| compound | space group | method | result |
|---|---|---|---|
| Sc2Zr2CBi2 | I4/mmm | DFT-r2SCAN | modulus of elasticity in shear 33.3 GPa; Young's modulus of elasticity 88.1 GPa; Poisson coefficient 0.32; theoretical density 7.50 g/cm³; bulk modulus under hydrostatic loading 82.0 GPa; A^U 1.4 |
| tetragonal AgPbSeF | #129 | DFT-HSE06 | calculated energy gap 1.97 eV |
| monoclinic silver titanium tungsten oxide AgTiWO6 | #15 | DFT-r2SCAN | W–O nearest-neighbor distance 1.89 angstrom; Ti–O nearest-neighbor distance 1.90 angstrom; Ag–O nearest-neighbor distance 2.16 angstrom |
| cubic CaPdAg4 intermetallic | #216 | DFT-r2SCAN | reflectivity at 450 nm 47 %; reflectivity at 550 nm 61 %; reflectivity at 633 nm 66 %; reflectivity at 650 nm 68 % |